First-principles data

Crystal	Space group	Case	Method	Remark	Result
pristine amorphous HfO2 surface	-	etch step *HfF + HF(g) → *HfF-F + H (on 1 O), where F is shared with Hf (HF splitting its H-F bond; once the site has reacted with 1 HF), cell area 1.19 nm²	RPBE//r2SCAN+rVV10	not checked against measurements; one patch of a glass that a learned potential made	initial-state adsorption energy E_ads (negative values indicate binding) -0.17 eV; energy of the product relative to the separated reactants 0.28 eV
MoCl4 + GeH4 → MoH(GeH3)Cl4 (gas phase, oxidative addition)	-	-	transition-state theory with Eckart tunneling on r2SCAN-D4//ωB97X-D3(BJ)	the same calculation in ωB97M-V missed its lab check on rates; part of the path wasn't followed, so the barrier may be higher; needs a change of spin, so may be far slower; may be far slower at low pressure; a path in another spin may be far faster	decadic logarithm of the infinite-pressure rate coefficient in cm³ s⁻¹ molecule⁻¹ for the singlet route at 100 °C -30.3; decadic logarithm of the infinite-pressure rate coefficient in cm³ s⁻¹ molecule⁻¹ for the singlet route at 200 °C -26.7; decadic logarithm of the infinite-pressure rate coefficient in cm³ s⁻¹ molecule⁻¹ for the singlet route at 300 °C -24.3; decadic logarithm of the infinite-pressure rate coefficient in cm³ s⁻¹ molecule⁻¹ for the singlet route at 400 °C -22.6
SiH(CH3)3* → Si(CH3)3* + H* on Mo(110) precovered with 5.3 I/nm²	-	A = 1.12 nm²	harmonic transition-state theory on r2SCAN+rVV10//rev-vdW-DF2	the same calculation in rev-vdW-DF2 missed its lab check on clean surfaces' barriers; may be too fast, as any rise to the separated fragments isn't counted	log10 of the forward rate constant in s⁻¹ at 200 °C 5.8; log10 of the forward rate constant in s⁻¹ at 300 °C 6.6; log10 of the forward rate constant in s⁻¹ at 400 °C 7.2
beta-silicon nitride	-	Os substitutional on Si, charge +1, spin 1/2, about Cs symmetry, nucleus: N with 2 Si at 1.73 to 1.75 Å and 1 Os at 1.88 Å, 1.88 Å from the atom with the most spin, mean of 2 alike	r2SCAN on HSE06 geometries	-	local spin population from Voronoi analysis 0.158 electrons
hydroxyl-covered wurtzite-type ZnO(0001) bearing 5.6 bridge-bonded OH groups per square nanometer	-	N atom (in C9H17N2Zr; bonded to 2 C and Zr, and to Zn of the surface; one of 2 alike) of the adsorbed product of the step O-H* + ZrCp(NMe2)3 → O-Zr(C5H5)(NMe2)2* + HNMe2, 0.92 nm⁻² coverage	HSE06 ΔSCF on r2SCAN+rVV10 geometries	its lab check passed, but had no case like this; the slab has an unscreened polarization field; the slab's own field lowers the top's lines by roughly 0.2 eV against the substrate's; the product may have lower forms	N 1s binding energy (referenced to the vacuum level of the adsorbate-free surface, calibrated to one measured line) 400.96 eV
W on an Al site at the Σ9 (221)[1-10] symmetric tilt grain boundary of CsCl-structured RuAl	-	one solute per 0.80 nm² of boundary area	DFT-PBEsol	not checked against measurements; the fracture surfaces are metastable	ΔW_sep per solute atom (Rice-Wang), solute at the most stable site of either fracture surface, negative for embrittlement -0.28 eV
amorphous In-Ga-Zn-O (In:Ga:Zn = 5:1:6)	-	Zn atom (neighbours O at 1.92, 2.00 and 2.01 Å; H at 1.56 Å; nearest metal In at 2.89 Å; 1.56 Å from the defect) at interstitial H (charge -1; as H on metal; nearest metals Zn at 1.6 Å, In at 2.0 Å, Zn at 2.4 Å, Zn at 2.6 Å and Zn at 3.2 Å)	HSE06 ΔSCF on r2SCAN geometries	not checked against measurements; a learned potential made the glass; usually not the lowest form at this charge; includes a lasting rearrangement of the glass; without the cell's charged background, about 0.2 eV higher per unit of positive charge	Zn 2p BE shift vs. mean Zn BE of the defect-free film 0.29 eV
Si (silicon)	-	Pt on a lattice site paired with Sb on a lattice site, total magnetic moment 0 μB for q = +1 and 1 μB for q = 0	DD-r2SCAN	-	mass-weighted atomic displacement between the relaxed +1 and 0 charge states 1.97 amu^½ Å; largest atomic displacement between the +1 and 0 charge states 0.11 Å
rock salt AlN with B on 4.17% of the cation sites and Lu on 4.17% of the cation sites	-	stress-free, one quasi-random Al44B2Lu2N48 cell	DFT (LDA)	the same calculation in r2SCAN+rVV10 missed its lab check	total energy relative to the wurtzite structure 244.4 meV per formula unit
gaseous Bi2(Et)4 in the saturated vapor over solid Bi2(Et)4	-	P21/c molecular crystal with 2 formula units in the primitive unit cell	r2SCAN+rVV10//rev-vdW-DF2	the same calculation in rev-vdW-DF2 missed its lab check on differences between like compounds; melting and decomposition are ignored	vapour-phase mole fraction at the temperature where the vapour pressure reaches 1 Torr 1
tetragonal (P42/nmc) Hf0.5Zr0.5O2 with Al on 3.12% of the cation sites and P on 3.12% of the cation sites	-	stress-free, one quasi-random Hf15Zr15AlPO64 cell	DFT (r2SCAN)	not checked against measurements; the tetragonal cell is distorted, and is tetragonal only on average; the cell is held, and may deform if free	average high-frequency dielectric constant ε∞ 4.78
amorphous In-Ga-Zn-O (In:Ga:Zn = 1:2:1)	-	O atom (neighbours Ga at 1.85 Å (which has 5 O), Ga at 1.87 Å (5 O), In at 2.11 Å (6 O)), undefected host, quenched structure no. 7, broadening width 1 eV, energies corrected to reproduce the experimental peak in ZnO	LAK with a full core hole on r2SCAN geometries	not checked against measurements; a learned potential made the glass	O K-edge absorption intensity at the top of peak 1 of 3 (as a cross section) 0.96 Mb; O K-edge XAS peak cross-section (peak 2 of 3) 0.92 Mb; O K-edge absorption cross section at the 3rd of 3 peaks 0.66 Mb
4H-SiC	P63mc	B on Si's site next to S on C's site, 4H polytype, charge 0, spin 1/2, on the hexagonal site of C and the hexagonal site of Si, about Cs symmetry, nucleus: Si with 4 C at 1.88 to 1.90 Å, 2.83 Å from the atom with the most spin	hybrid DFT (HSE06)	the cell is far too small for this state; sensitive to the k-mesh; the isotropic part lacks core polarization	A_iso(²⁹Si) 4.76 MHz; ²⁹Si dipolar hyperfine coupling T (A∥ = a_iso + 2T) -2.03 MHz
non-crystalline In-Ga oxide of metal composition In:Ga = 1:1	-	O atom (bonded to 2 In and 2 Ga; 3.42 Å from the defect) at an O vacancy (charge +2; the missing O was bonded to 3 In and 1 Ga; nearest metals In at 2.0 Å, In at 2.1 Å, Ga at 2.3 Å, In at 2.5 Å and Ga at 3.3 Å)	LAK on r2SCAN geometries	such values missed their lab check; a learned potential made the glass	¹⁷O quadrupole coupling constant (C_Q) -2.57 MHz
SiH3Cl* → SiH3* + Cl* on the Si-terminated MnP-type RhSi(011) surface (b < a < c setting) with 12.6 Si nm⁻² preadsorbed	-	A = 1.58 nm²	RPBE//rev-vdW-DF2	the search may have missed a lower arrangement of the layer	ETS relative to the gas-phase reactant 0.89 eV
α-quartz silica	-	S substitutional on O, charge 0, C1 symmetry, atom: the defect's S, with 2 Si as neighbours	RPBE at r2SCAN's lattice	-	ωE (stiffest axis, all other atoms clamped) 478 1/cm
gaseous Cr(CO)5(CNMe)	-	name: pentacarbonyl(methyl isocyanide)chromium	binary-encounter-Bethe (BEB) theory on G0W0 levels//ωB97X-D3(BJ)	not checked against measurements	total electron impact ionisation cross-section at 8 eV 0.175 Å²; total electron impact ionisation cross-section at 10 eV 0.906 Å²; total electron impact ionisation cross-section at 12 eV 1.58 Å²; total electron impact ionisation cross-section at 15 eV 2.96 Å²; total electron impact ionisation cross-section at 20 eV 7.77 Å²; total electron impact ionisation cross-section at 30 eV 15.9 Å²
[Sn(C6H5O7)(OH)2(H2O)]- (solvent: water)	-	octahedral, singlet, ligand bound by 1 alcohol O and 2 carboxyl O, protonated at carboxyl O; ligand, in any protonation state: citrate	B3LYP-D4/C-PCM with 12 explicit outer waters	-	mean bond length from Sn to the ligand's alcohol O 2.074 Å; mean Sn–O_carboxyl distance 2.134 Å; mean Sn–O(hydroxo) distance 2.022 Å; ⟨r(Sn–OH2)⟩ 2.126 Å; number of hydrogen bonds donated to outer-sphere water molecules 3; no. of H-bonds accepted from outer H₂O 8
transition state of the gas-phase ligand exchange Pt(CH3)2(cod) + AlI3 → Pt(CH3)(cod)I + Al(CH3)I2	-	singlet path; cod: 1,5-cyclooctadiene	ωB97X-D3(BJ)	-	length of the breaking Pt–C bond 2.73 Å; Mayer bond order (MBO) of the Pt–C bond being broken 0.20; length of the breaking Al–I bond 2.60 Å; Mayer bond order (MBO) of the Al–I bond being broken 0.70; forming Pt–I bond length 2.71 Å; MBO(Pt···I) for the bond being formed 0.54
β-ZrF4(100) decorated with a single ZrF4 unit	-	reaction Zr(OH)* + F* + H2O(g) → Zr(OH)2* + HF(g) at the added Zr atom (originally bonded to 6 F), cell area 1.54 nm²	HSE06-D3(BJ)//r2SCAN+rVV10	not checked against measurements	ΔE_rxn for the ligand-uptake step 0.13 eV
CdTe (cadmium telluride)	-	Ru substitutional on Cd, total magnetic moment 3 μB for q = +1 and 4 μB for q = 0, metastable configuration at q = +1	DFT (r2SCAN)	a lower electronic state was found	mass-weighted atomic displacement between the relaxed +1 and 0 charge states 5.50 amu^½ Å; largest atomic displacement between the +1 and 0 charge states 0.15 Å
the aqueous cleavage of the Si-H bond of Si(SiH3)F2-H (a cluster model of silicon) by F⁻ with NH4⁺	-	3 further explicit waters, etchant at 1 mol/L, its parts already together, associative path	ωB97M-V/C-PCM//B3LYP-D4	this method missed its lab check	Gibbs free energy of the reactant complex relative to the separated reactants at 25 °C 23.2 kJ mol⁻¹; Gibbs energy of the first transition state relative to the separated reactants (Si-F forms and Si-O forms, 25 °C) 56.5 kJ/mol; Gibbs free energy change for forming the intermediate adduct from the separated reactants at 25 °C 13.7 kJ mol⁻¹; ΔG‡ of TS2 measured from the separated reactants at 25 °C (Si–H scission and 3 H transfers) 73.7 kJ mol⁻¹; relative free energy of the product complex (PC) at 25 °C, with the sum of the isolated reactants set to zero -112.2 kJ mol⁻¹
non-crystalline In-Ga oxide of metal composition In:Ga = 1:5	-	O atom (neighbours Ga at 1.82 Å (which has 4 O), Ga at 1.89 Å (5 O), In at 2.14 Å (6 O)), undefected host, quenched structure no. 6, broadening width 1 eV, energies corrected to reproduce the experimental peak in ZnO	LAK with a full core hole on r2SCAN geometries	not checked against measurements; a learned potential made the glass	O K-edge absorption intensity at the top of peak 1 of 3 (as a cross section) 1.10 Mb; O K-edge XAS peak cross-section (peak 2 of 3) 0.80 Mb; O K-edge absorption cross section at the 3rd of 3 peaks 0.93 Mb
the reactant complex of the gas-phase ligand exchange SiH2(CH3)(N(CH3)2) + AlH3 → SiH3N(CH3)2 + AlH2(CH3)	-	singlet	PW6B95-D3(BJ)//ωB97X-D3(BJ)	not checked against measurements	H_rel (298 K, separated reactants as zero) -118.8 kJ mol⁻¹
non-crystalline In-Ga oxide of metal composition In:Ga = 1:2	-	metal atom (of those within 4 Å) whose 1s level changes most at interstitial H (charge +1)	HSE06 ΔSCF on r2SCAN geometries	not checked against measurements; a learned potential made the glass; without the cell's charged background, about 0.2 eV higher per unit of positive charge; some sites include a lasting rearrangement of the glass	Ga 2p binding energy minus its mean value in the defect-free film (averaged over 21 Ga sites) 0.24 eV; Ga 2p XPS binding-energy shift from the element's average in the defect-free film (lowest of 21 sites occupied by Ga) -0.17 eV; highest gallium 2p binding-energy shift among the 21 sites occupied by gallium, with that element's mean in the defect-free film taken as zero 0.67 eV; avg. ΔBE(Ga 2p) (11 sites bonded to 4 O, vs. mean Ga BE of the defect-free film) 0.35 eV; avg. ΔBE(Ga 2p) (10 sites bonded to 5 O, vs. mean Ga BE of the defect-free film) 0.12 eV
AlN (aluminum nitride)	-	Co substitutional on Al, charge -2, spin 1, about C1 symmetry, nucleus: Co with 4 N at 2.06 to 2.14 Å, part of the defect and with the most spin	r2SCAN on HSE06 geometries	transition-metal guests' couplings missed their lab check; the orbital term is left out, and may be large; in a test radical the isotropic part was over 25% off the all-electron value	⁵⁹Co Fermi contact coupling constant -102 MHz; anisotropic ⁵⁹Co hyperfine parameter b (A∥ = a + 2b) -8.76 MHz
gaseous Co(CO)2(NO)(PH3)	-	name: dicarbonyl(nitrosyl)(phosphine)cobalt	G0W0@ωB97X-D3(BJ)//ωB97X-D3(BJ)	not checked against measurements; spin-contaminated	vertical ionization energy from occupied level 1 (counted from the HOMO, degenerate levels as one) 7.9 eV; vertical ionization energy from occupied level 2 (counted from the HOMO, degenerate levels as one) 8.1 eV; vertical ionization energy from occupied level 3 (counted from the HOMO, degenerate levels as one) 8.5 eV; vertical ionization energy from occupied level 4 (counted from the HOMO, degenerate levels as one) 8.6 eV; vertical ionization energy from occupied level 5 (counted from the HOMO, degenerate levels as one) 8.7 eV; vertical ionization energy from occupied level 6 (counted from the HOMO, degenerate levels as one) 9.5 eV
gaseous Hf(OMe)3(OSiMe3)	-	name: trimethoxo(trimethylsiloxo)hafnium	ωB97X-D3(BJ)	-	length of the shortest bond between central Hf and ligand O 1.930 Å; maximum centre-to-ligand Hf–O distance 1.950 Å; smallest O–Hf–O bond angle 109 °; θ_max(O–Hf–O) 110 °
atomic F on the N-terminated ε-TaN(10-11) surface	-	the most weakly bound atom of an adsorbed layer of 4.8 F atoms/nm² (4 per cell), with the others left on the surface, most stable site	rev-vdW-DF2	-	F height above the topmost atoms of the clean surface 0.54 Å; shortest d(F–Ta) 2.09 Å; F–F separation to the closest fluorine atom 2.54 Å; d(F–F) to the nearest other atom of the adlayer 2.54 Å; net charge on fluorine (Bader partitioning) -0.71 e
m-Hf0.5Zr0.5O2 (-111) slab in vacuum (P21/c, 6 cation layers)	-	Hf and Zr in alternate planes, bare, doped with 2 Dy for Hf and 1 O vacancy per 44 Å² cell, dopants in the middle layers	r2SCAN on r2SCAN+rVV10 geometries	not checked against measurements	Dy incorporation energy per Dy (bixbyite Dy2O3 in, monoclinic HfO2 out) 0.709 eV per Dy; abs. change in face-to-face E_vac offset (doped vs. undoped) 0.16 eV
gaseous AlH(tBu)	-	name: (tert-butyl)hydridoaluminium	G0W0@ωB97X-D3(BJ)//ωB97X-D3(BJ)	not checked against measurements	vertical ionization energy from occupied level 13 (counted from the HOMO, degenerate levels as one) 25.1 eV
sublimation 1/2 Mg2(hmds)2(C7H12N3)2(s) → MgC13H30N4Si2(g) (C7H12N3 has SMILES C1CN=C2[N-]CCCN2C1)	-	molecular crystal, space group Pbca, 4 formula units per primitive cell, an ordered model of a disordered crystal	rev-vdW-DF2	this method missed its lab check on differences between like compounds; this functional's sublimation energies depend on the pseudopotentials	electronic sublimation energy (no vibrational corrections) 200.2 kJ mol⁻¹; approximate solid-to-gas enthalpy change at 298 K (static energy change − 2RT) 195.3 kJ mol⁻¹